bare Ru(0001) versus β-Si3N4(0001) with 6.0 OH and 6.0 NH per nm², initial uptake of tricarbonyl(trimethylenemethane)ruthenium after the inhibitor 3-hexyne (100 Pa; a layer with a one-molecule gap in each cell wherever it stays), precursor at 10 Pa
functional: transition-state theory on rev-vdW-DF2//r²SCAN+rVV10 (no better than guessing on published processes)
remark: this method missed its lab check on sticking probabilities; first steps on ideal surfaces, not a film's selectivity; the limits are for a further step that takes 1 s or no time; the slab has a lower form; this approach missed its lab check on selectivity; uptake on Ru(0001) is rough; uptake on hydroxylated Si3N4 may be too low
lower-bound log₁₀ uptake-rate ratio, Ru(0001)/hydroxylated Si<sub>3</sub>N<sub>4</sub>, at 250 °C: -0.7
lower-bound log₁₀ uptake-rate ratio, Ru(0001)/hydroxylated Si<sub>3</sub>N<sub>4</sub>, at 350 °C: -0.7
log₁₀ of uptake rate on Ru(0001) over hydroxylated Si<sub>3</sub>N<sub>4</sub> (upper limit, 250 °C): 1.8
log₁₀ of uptake rate on Ru(0001) over hydroxylated Si<sub>3</sub>N<sub>4</sub> (upper limit, 350 °C): 2.4